- Ba2Pt4Ga3Si (P-4m2): r2SCAN meta-GGA unscreened Drude ħω_p 4.16 eV, minimum principal-axis bare plasma energy ħω_p,min 2.11 eV, lowest-energy plasmon 12.11 eV, plasmonic figure of merit −ε′/ε″ at 633 nm 0.63, solar energy absorption of an opaque layer 37 %, T_vis of a 10 nm film 35 %
- BaZnTi₂O₆ (barium zinc titanium oxide) (C2/c, no. 15): r2SCAN meta-GGA number of electrons in occupied 2p states per O atom 5.1, mean energy of the filled oxygen 2p states measured from the valence band edge -2.05 eV
- Cr-Ga compound Cr₅Ga (Cmmm, no. 65): r²SCAN with spin–orbit coupling total spin magnetisation (μ₀M_spin) 0.43 T
- Ni-Pt-Bi compound Ni₂PtBi₆ (P3̄1m, no. 162): r²SCAN+rVV10 product of resistivity and electron mean free path along the least favourable axis 22.0 ×10⁻¹⁶ Ω m²